gaseous Sc(MeCp)3, name: tris(methylcyclopentadienyl)scandium / ωB97X-D3(BJ) / Hirshfeld charge of the scandium atom: 0.42 e / Hirshfeld charge on each methylcyclopentadienyl ligand: -0.14 e
gaseous ScH(vinyl)2⁺, doublet, rearranged, cation of: hydridodivinylscandium / ωB97X-D3(BJ) / Hirshfeld charge of the scandium atom: 0.88 e / spin population (Hirshfeld) of the scandium atom: 0.43
gaseous ScCp, name: (cyclopentadienyl)scandium / ωB97X-D3(BJ) / Hirshfeld charge of the scandium atom: 0.21 e / q<sub>Hirshfeld</sub>(Cp): -0.21 e / spin population (Hirshfeld) of the scandium atom: 1.82 / Hirshfeld spin on Cp: 0.18
gaseous ScOBr⁺, doublet, cation of: bromooxoscandium / ωB97X-D3(BJ) / Hirshfeld charge of the scandium atom: 1.16 e / Hirshfeld charge of the oxygen atom: -0.34 e / Hirshfeld charge of the bromine atom: 0.18 e / spin population (Hirshfeld) of the scandium atom: -0.02 / spin population (Hirshfeld) of the oxygen atom: 0.39 / spin population (Hirshfeld) of the bromine atom: 0.63
gaseous Sc(SiMe3)Cl2⁻, doublet, anion of: dichloro(trimethylsilyl)scandium / ωB97X-D3(BJ) / Hirshfeld charge of the scandium atom: 0.18 e / Hirshfeld charge on the trimethylsilyl ligand: -0.39 e / Hirshfeld charge per Cl atom: -0.40 e / spin population (Hirshfeld) of the scandium atom: 0.94 / Hirshfeld spin population on the trimethylsilyl ligand: 0.03 / Hirshfeld spin population on each Cl atom: 0.02
gaseous ScCl3(OH2), name: aquatrichloroscandium / ωB97X-D3(BJ) / Hirshfeld charge of the scandium atom: 0.52 e / min. signed Hirshfeld charge on one Cl atom: -0.27 e / highest Hirshfeld charge on any Cl atom: -0.26 e / Hirshfeld charge on the aqua ligand: 0.28 e
gaseous Sc(OH)3⁻, doublet, anion of: trihydroxoscandium / ωB97X-D3(BJ) / Hirshfeld charge of the scandium atom: 0.09 e / Hirshfeld group charge of each hydroxido ligand: -0.36 e / spin population (Hirshfeld) of the scandium atom: 0.94 / Hirshfeld spin per OH ligand: 0.02
gaseous ScCl3(NH3)⁺, doublet, cation of: amminetrichloroscandium / ωB97X-D3(BJ) / Hirshfeld charge of the scandium atom: 0.69 e / min. signed Hirshfeld charge on one Cl atom: -0.15 e / highest Hirshfeld charge on any Cl atom: 0.04 e / stockholder (Hirshfeld) charge on the ammine group: 0.39 e / spin population (Hirshfeld) of the scandium atom: 0.00 / lowest Hirshfeld spin population among the chlorine atoms: 0.00
gaseous ScCl2(SMe), name: dichloro(methanethiolato)scandium / ωB97X-D3(BJ) / Hirshfeld charge of the scandium atom: 0.65 e / min. signed Hirshfeld charge on one Cl atom: -0.25 e / highest Hirshfeld charge on any Cl atom: -0.24 e / Hirshfeld charge on the methanethiolato ligand: -0.15 e
gaseous ScCl3(PH3)⁺, doublet, cation of: trichloro(phosphine)scandium / ωB97X-D3(BJ) / Hirshfeld charge of the scandium atom: 0.73 e / Hirshfeld charge per Cl atom: -0.10 e / phosphine Hirshfeld charge: 0.58 e / spin population (Hirshfeld) of the scandium atom: 0.03 / Hirshfeld spin population on each Cl atom: 0.14 / net spin on coordinated PH₃ by Hirshfeld partitioning: 0.55
gaseous ScCl3(CO), name: carbonyltrichloroscandium / ωB97X-D3(BJ) / Hirshfeld charge of the scandium atom: 0.53 e / Hirshfeld charge per Cl atom: -0.24 e / Hirshfeld charge on the CO ligand: 0.21 e
gaseous Sc(vinyl)Cl2⁻, doublet, rearranged, anion of: dichloro(vinyl)scandium / ωB97X-D3(BJ) / Hirshfeld charge of the scandium atom: 0.23 e / Hirshfeld charge per Cl atom: -0.40 e / spin population (Hirshfeld) of the scandium atom: 0.93 / Hirshfeld spin population on each Cl atom: 0.02